First-principles data

transition-state theory with Eckart tunneling on PBE0-D3(BJ)//ωB97X-D3(BJ) gives the gas-phase protolysis Sc(Me-amd)Cp2 + HCl → Sc(Me-amd)CpCl + CpH (Me-amd: N,N'-dimethylacetamidinate) (remark: the same calculation in ωB97M-V missed its lab check on rates; a lower saddle may exist) a common logarithm of the high-pressure limiting rate coefficient in cm³ molecule⁻¹ s⁻¹ at 100 °C of -17.5, a common logarithm of the high-pressure limiting rate coefficient in cm³ molecule⁻¹ s⁻¹ at 200 °C of -16.8, a common logarithm of the high-pressure limiting rate coefficient in cm³ molecule⁻¹ s⁻¹ at 300 °C of -16.2 and a common logarithm of the high-pressure limiting rate coefficient in cm³ molecule⁻¹ s⁻¹ at 400 °C of -15.8.
DD-r2SCAN predicts that Ni_Ti in tetragonal strontium titanium oxide (I4/mcm, tetragonal) (net spin 1 μB at charge -1 and 2 μB at charge -2) (remark: one charge is never the lowest (negative U); the carrier changes its orbital on the way; depends on the cell's size; may include a distortion of the host itself; from an extrapolated curve; such barriers missed their lab check, and real ones can be far lower) has a hole capture barrier E_b (classical, CCD, initial charge state q = -2) of 0.00 eV.
r2SCAN ΔSCF predicts that Zn on Al's site next to interstitial Cu in α-Al2O3 (R-3c) (charge 0, atom: Zn with 6 O at 1.89 to 2.33 Å, part of the defect) (remark: such values missed their lab check, which had only other elements) has a Zn 2p XPS chemical shift vs. Zn on the Al site (q = -1) of 0.83 eV, an initial-state component of the Zn 2p XPS chemical shift, referenced to zinc substituting for aluminum in the -1 charge state of 0.98 eV and a final-state contribution to the Zn 2p core-level shift relative to Zn on the Al site in charge state -1 of -0.15 eV.
HSE06 ΔSCF on r2SCAN+rVV10 geometries gives a C atom (in C7H9Mn; bonded to 2 H and 2 C) of the adsorbed product of the step O-H* + Mn(EtCp)2 → O-Mn(EtCp)* + EtCpH on α-cristobalite SiO₂(101) surface with 4.9 single silanol groups per nm² (coverage 0.61 per nm²) (remark: not checked against measurements; the free molecule's spin state is unsure; the product may have lower forms) a C 1s binding energy shift relative to C bonded to 4 H in gas-phase CH₄ of -0.76 eV.
r2SCAN+rVV10 on rev-vdW-DF2 geometries gives an ordered monolayer of the alcohol C8H18O (R-OH → RO* + ½ H2, R = octyl) on pristine (111) facet of Ir (4.49 molecules per nm², 2 per cell) (remark: not checked against measurements) a substrate work function before coating of 5.64 eV.
r2SCAN on r2SCAN+rVV10 geometries gives a surface Hf atom (bonded to 4 O and 2 F, and to Cl of the adsorbate; 1.1 Å below the adsorbate-free surface's top heavy atom) beside intact adsorbed Cl2 on fluorinated monoclinic HfO2(001), with 7.6 bridging F per nm² (coverage 0.95 per nm²) (remark: one of several forms of this termination; the surface is metastable, as it has a lower form) a ground-state QTAIM charge of Hf of 2.64 e and an atoms-in-molecules (AIM) charge on Hf with the core vacancy present and its charge counted of 2.79 e.
RPBE on r2SCAN+rVV10 geometries predicts that a shorted capacitor of polar (Pca21) Hf0.5Zr0.5O2 (001) between Mo(110) electrodes (8 cation planes thick, ordered alloy, bcc Mo strained to fit the film, abrupt single-domain model, polarization counted from cubic fluorite, with Nb in place of all the outermost cations and 1/2 O added for each outermost cation at its top interface, at the top electrode) (remark: the same calculation in r2SCAN+rVV10 missed its lab check; includes any change in the interface's bonding) has an n-type SBH difference between polarization states (away from minus toward the electrode) of 0.31 eV.
r2SCAN on HSE06 geometries gives Cl_O-Ta_Zr in monoclinic zirconium oxide (P2₁/c, monoclinic) (charge 0, spin 1, on the O site with 3 Zr at a mean 2.09 Å, about C1 symmetry, nucleus: O with 1 Ta at 2.10 Å and 3 Zr at 2.14 to 2.27 Å, 2.1 Å from the atom with the most spin) (remark: in a test radical the isotropic part was over 25% off the all-electron value) a ¹⁷O A_iso of -2.94 MHz and an anisotropic ¹⁷O hyperfine coupling constant b (A∥ = a + 2b) of -3.12 MHz.
DFT-r2SCAN gives the tetragonal (P42/nmc) phase of HfO₂ doped with Al on 12.5% of cation sites, with 3.12% of the O sites vacant for charge compensation (clamped to the polar phase's (111) plane at 0% biaxial strain, in its own lowest orientation, one quasi-random Hf28Al4O62 cell) (remark: the same calculation in r2SCAN+rVV10 missed its lab check; a more distorted form of the stress-free polar phase is lower; the tetragonal cell is distorted, and is tetragonal only on average) a total energy relative to the ferroelectric orthorhombic (Pca2_1) film of -50.2 meV per formula unit.
r2SCAN+rVV10 predicts that an O atom (bonded to C and Ti, and to Ni of the surface) of intact adsorbed Ti(OiPr)4 on bare NiSi(010), in the setting Pnma, whose b is the shortest axis (coverage 0.44 per nm²) (remark: the thin slab distorts; the surface is metastable, as it has a lower form; partly dissociated, with a bond stretched by over 18%) has a bond distance R(O–C) of 1.44 angstrom, a bond distance R(O–Ti) of 1.89 angstrom, a length of the O-Ni bond to the substrate of 2.01 angstrom and a z − z(top heavy atom of the adsorbate-free surface) of 2.1 angstrom.
DFT-r2SCAN predicts that an O atom (bonded to 2 In and 1 Ga; to 3 In and 1 Ga without the defect; 2.55 Å from the defect) at interstitial H (charge -1; as H on metal; nearest metals In at 1.8 Å, In at 2.0 Å, Ga at 2.9 Å, In at 3.1 Å and In at 3.3 Å) in amorphous In-Ga oxide (In:Ga = 3:1) (remark: such values missed their lab check; a learned potential made the glass; usually not the lowest form at this charge) has an oxygen-17 quadrupolar coupling C_Q of -2.93 MHz and an electric-field-gradient (EFG) asymmetry η of 0.55.
PBEsol ΔSCF on r2SCAN+rVV10 geometries predicts that a Zr atom (in C6H16N2Zr; bonded to 2 N, and to 2 O of the surface) of the adsorbed product of the step O-H* + O-Zr(NEtMe)3* → (O)2Zr(NEtMe)2* + HNEtMe (earlier: Zr(NEtMe)4 binds at O-H and loses NEtMe as HNEtMe) on am-InGaZnO₄ with a surface OH concentration of 6.9 per nm² (coverage 0.86 per nm²) (remark: its lab check passed, but had no case like this; one small patch, and a learned potential made the glass; the surface is metastable, as it has a lower form; its calibration, in a metal, may not carry over; the product may have lower forms; less sure for a transition metal in a compound) has an E_B(Zr 3d5/2) (adsorbate-free surface E_vac = 0, calibrated to one experimental line) of 184.89 eV.
DFT-r2SCAN predicts that vacancy-mediated migration of Fe in tungsten semicarbide (P3̄1m, trigonal) (on W's site, paired with a vacancy of W) (remark: not checked against measurements) has a solute–vacancy binding energy (positive = attractive) of 0.15 eV.
PBEsol with a finer k-mesh on r2SCAN+rVV10 geometries gives a RuAl(110)/Pca2_1-Hf₀.₅Zr₀.₅O₂(001)/RuAl(110) heterostructure under short-circuit boundary conditions (8 cation planes thick, ordered alloy, CsCl-type RuAl strained to fit the film, abrupt single-domain model, polarization counted from cubic fluorite, with 1 O removed for each outermost cation at its top interface, at the bottom electrode) (remark: the same calculation in r2SCAN+rVV10 missed its lab check; a band edge may be pinned at the Fermi level; includes any change in the interface's bonding) an n-type SBH difference between polarization states (away from minus toward the electrode) of -0.33 eV.
PBEsol on r2SCAN geometries gives vacancy-mediated migration of Pd in ScAl (Pm3̄m, cubic) (on Sc's site, paired with a vacancy of Sc) (remark: not checked against measurements; may not be converged with the cell's size) a solute–vacancy binding energy (positive = attractive) of 0.07 eV.
DFT-r2SCAN gives a Ga atom (neighbours O at 1.83, 1.84 and 1.86 Å; H at 1.65 Å; nearest metal Zn at 3.08 Å; 1.65 Å from the defect) at an O vacancy holding one H (charge +1; as H on metal; the missing O was bonded to 1 Ga and 2 Zn; nearest metals Ga at 1.8 Å, Zn at 2.1 Å, Zn at 2.8 Å, Zn at 3.2 Å and Zn at 3.3 Å) in amorphous indium gallium zinc oxide with an atomic ratio of In:Ga:Zn = 1:1:4 (remark: such values missed their lab check; a learned potential made the glass) a ⁷¹Ga quadrupolar coupling constant C_Q of -5.4 MHz and an electric-field-gradient (EFG) asymmetry η of 0.30.